cadmium zinc mercury telluride Cd₂ZnHgTe₄ (space group Pmm2, orthorhombic) by LDA (remark: doubtful: it includes the strain energy of another functional's geometry) => E_form -0.3 eV/atom
Zn₇Se₆Te (space group R3m, rhombohedral) by vdW-DF (remark: doubtful: it includes the strain energy of another functional's geometry) => E_form -0.6 eV/atom
MnFe₂Pt₂Co intermetallic (space group P4/mmm, tetragonal) by AM05 => E_form -0.1 eV/atom
PtAu₄Cu₃ intermetallic (space group Pmmm, orthorhombic) by rVV10 (remark: doubtful: it includes the strain energy of another functional's geometry) => E_form 0.0 eV/atom
strontium magnesium indium germanide SrMg₂InGe (space group I4mm, tetragonal) by PET-MAD-S 1.6 (machine-learned potential) => E_form -0.5 eV/atom
tantalum zirconium cobalt silicide TaZrCoSi₂ (space group C2/m, monoclinic) by PBEsol => E_form -0.8 eV/atom
strontium platinum phosphide Sr₄Pt₃P (space group Pmm2, orthorhombic) by r2SCAN => E_form -1.0 eV/atom
YTiPt₂ intermetallic (space group P4/mmm, tetragonal) by MS2 (remark: doubtful: it includes the strain energy of another functional's geometry) => E_form -1.0 eV/atom
RhNi intermetallic (space group I4₁/amd, tetragonal) by r2SCAN => E_form 0.0 eV/atom
NbZrSe₂Te₂ (space group Cm, monoclinic) by vdW-DF-cx (remark: doubtful: it includes the strain energy of another functional's geometry) => E_form -0.9 eV/atom
Y₂Ag₂ZrSnS₈ (space group C2/m, monoclinic) by MACE-MPA-0 (machine-learned potential) => E_form -1.2 eV/atom
Hf4NbWSe6Te6 (space group P1) by PET-OMat-S (machine-learned potential) (remark: doubtful: it includes the strain energy of another functional's geometry) => E_form -0.8 eV/atom
zirconium niobium germanide Zr₂NbGe₂ (space group P4/mbm, tetragonal) by revTPSS (remark: doubtful: it includes the strain energy of another functional's geometry) => E_form -0.9 eV/atom
gallium selenide Ga₃Se₄ (space group R3̄m, rhombohedral) by rev-vdW-DF2 => E_form -0.5 eV/atom
mercury magnesium telluride HgMg₂Te₃ (space group Imm2, orthorhombic) by SG4 => E_form -0.5 eV/atom
Sr3Pd3Ga2Sn (space group Imm2) by PBEsol => E_form -0.6 eV/atom